trigonal SrSiBi2O8 (No. 147) | HSE06 | average electron effective mass 0.41 mₑ
orthorhombic Ag2GeSiS4 (No. 31) | LDA | average electron effective mass 0.63 mₑ
trigonal HgMg2S2Te (No. 156) | r2SCAN+D3(BJ) | average electron effective mass 0.14 mₑ
monoclinic Al4SeS3Te2 (No. 8) | MS0 (remark: doubtful) | average electron effective mass 0.55 mₑ
SrCaZn2Cl8 (I-4) | r²SCAN | average electron effective mass 0.42 mₑ
rhombohedral Mg3ZnC4N8 (No. 166) | vdW-DF2 | average electron effective mass 0.58 mₑ
monoclinic Mg2ZnV2O8 (magnesium zinc vanadium oxide) (No. 12) | r²SCAN (remark: doubtful) | average electron effective mass 4.34 mₑ
monoclinic MgPbBr4 (magnesium lead bromide) (No. 10) | r2SCAN+D3(BJ) (remark: doubtful) | average electron effective mass 0.59 mₑ
GaAl2P3 (Cc) | WC (remark: doubtful) | average electron effective mass 0.33 mₑ
monoclinic Y4Ag4SeS3Te4 (No. 6) | r²SCAN | average electron effective mass 0.63 mₑ
Ge6SnSe8 (R-3), sheet, 2 layers | r2SCAN+rVV10 | average electron effective mass 0.48 mₑ
CsHg2GaSe4 (I222) | r²SCAN | average electron effective mass 0.27 mₑ
trigonal Hf2ZrS3Se3 (No. 157), ultrathin sheet, 1 layer thick | rVV10 | average electron effective mass 0.42 mₑ
Cu2MoSe4 (I-42m), sheet, 2 layers | rVV10 | average electron effective mass 0.91 mₑ
monoclinic Bi3SbSe4Cl4 (No. 8) | r2SCAN+D3(BJ) | average electron effective mass 0.34 mₑ
tetragonal Cd4O2SeS (No. 82) | mTASK | average electron effective mass 0.16 mₑ
Cs4TlCl5 (I4) | r2SCAN+SOC (remark: doubtful) | average electron effective mass 1.51 mₑ
cubic Li4YLu3Pt4Ge4 (No. 215) | PBEsol (remark: doubtful: two programs disagree under PBEsol) | average electron effective mass 0.29 mₑ
monoclinic ScAg3AsPO8 (No. 8) | r²SCAN | average electron effective mass 0.49 mₑ
tetragonal Mg3Sn5O8 (magnesium tin oxide) (No. 99) | HSE06 | average electron effective mass 0.58 mₑ
monoclinic Rb2PbSnGeSe4 (No. 8) | PBEsol (remark: doubtful) | average electron effective mass 0.44 mₑ
2H-stannic sulfide, ultrathin sheet, 5-layer slab | PBEsol+D3(BJ) | average electron effective mass 0.38 mₑ
Ag2TeI6 (R-3) | TASK (remark: doubtful) | average electron effective mass 3.25 mₑ
PdTeO3 (P21/m), sheet, 2 layers | rVV10 | average electron effective mass 1.39 mₑ
RbZnAuTe2 (Cmme) | OFR2 (remark: doubtful) | average electron effective mass 0.39 mₑ
tetragonal Ba2Sr2Bi2S (barium strontium bismuth sulfide) (No. 139) | r2SCAN+SOC | average electron effective mass 0.22 mₑ
monoclinic Sn2GeCl8 (No. 14) | HSE06 (remark: doubtful) | average electron effective mass 2.83 mₑ
tetragonal Na2MgSnSe4 (sodium magnesium tin selenide) (No. 82) | PBEsol | average electron effective mass 0.24 mₑ
Zn2AlGa3Se8 (R-3m) | r²SCAN | average electron effective mass 0.20 mₑ
In7GaSe8 (R3m) | rMS-RPBEl | average electron effective mass 0.13 mₑ
monoclinic GeN3Br (No. 11) | r²SCAN (remark: doubtful) | average electron effective mass 1.34 mₑ
tetragonal BeAg2SnS4 (beryllium silver tin sulfide) (No. 82) | LDA | average electron effective mass 0.15 mₑ